When KHF2 [Pa-3] is calculated with r2SCAN+rVV10, the lowest zone-centre optical mode frequency is 31 1/cm and the highest zone-centre phonon wavenumber with the longitudinal-optical (LO) correction is 1647 1/cm. We ran r²SCAN on La3ThN4 [Pm-3m] and found that its lowest zone-centre optical mode frequency is -102 1/cm and its highest Γ-point phonon frequency without LO–TO splitting is 332 1/cm.